DFT results

TlAuCl₄ (C2/c) by r2SCAN+rVV10 -> bulk modulus B0 19 GPa
In₂BiSe (I4₁/amd) by r2SCAN+rVV10 -> bulk modulus B0 56 GPa
Pt₅ZnAs (P4/mmm) by r2SCAN+rVV10 -> bulk modulus B0 225 GPa
CoNi2Bi2S2 (C2/m) by r²SCAN -> bulk modulus B0 65 GPa
RbCu₅S₃ (Pmma) by r2SCAN+rVV10 -> bulk modulus B0 47 GPa
spinel CdFe₂O₄ by r2SCAN+U+rVV10 -> bulk modulus B0 175 GPa
rock-salt PaAs by r²SCAN -> bulk modulus B0 123 GPa
Ru4Rh5 (I4/mmm) by r²SCAN -> bulk modulus B0 303 GPa
ZrNi4Ir (F-43m) by r²SCAN -> bulk modulus B0 227 GPa
Fe₂Co₂Al (I4/mmm) by r²SCAN -> bulk modulus B0 184 GPa
Mg₂VO₃ (Immm) by r2SCAN+U -> bulk modulus B0 173 GPa
AgIn₁₆Ga₁₅Sb₃₂ (I-4m2) by r2SCAN+rVV10 -> bulk modulus B0 50 GPa
Fe₅Ge₂ (R-3m) by r²SCAN -> bulk modulus B0 150 GPa
TiTaC (Pnma) by r²SCAN -> bulk modulus B0 223 GPa
ordered V₃Ge₀.₅Si₀.₅ (Pm-3) by PBEsol -> bulk modulus B0 205 GPa
Co₁₆Ru₄₇Ga (Cm) by r²SCAN -> bulk modulus B0 284 GPa
DyIr₆B₄ (Pmmm) by r²SCAN -> bulk modulus B0 234 GPa
TaNb₆In (R-3m) by r²SCAN -> bulk modulus B0 173 GPa
ordered Zr₀.₅Ti₀.₅S₃ (Pm) by r2SCAN+rVV10 -> bulk modulus B0 43 GPa
AlGeTe (R-3m) by r2SCAN+rVV10 -> bulk modulus B0 32 GPa
Ti₂GaC MAX phase (P6₃/mmc) by PBEsol -> bulk modulus B0 152 GPa
Cs₃AgSe₂ (R-3c) by r2SCAN+rVV10 -> bulk modulus B0 16 GPa
monoclinic AgAsS₂ by r2SCAN+rVV10 -> bulk modulus B0 39 GPa
CoNi₂AlSi₅ (C2/c) by r²SCAN -> bulk modulus B0 174 GPa
Ag8RhV7F48 (R-3) by r²SCAN -> bulk modulus B0 18 GPa
LaTh₂As₃ (Immm) by r2SCAN+rVV10 -> bulk modulus B0 96 GPa
Ba2CaMgAl2F14 (C2/c) by r2SCAN+rVV10 -> bulk modulus B0 77 GPa
TiIr3O8 (Immm) by r²SCAN -> bulk modulus B0 281 GPa
Ca8PbZnFe6Si16O48 (C2) by r2SCAN+U -> bulk modulus B0 110 GPa
Sr3Ti3O8 (P4/mmm) by r²SCAN -> bulk modulus B0 150 GPa
Zr4Cu2O (Fd-3m) by r²SCAN -> bulk modulus B0 144 GPa
Sc2NbN3 (P-3m1) by r²SCAN -> bulk modulus B0 251 GPa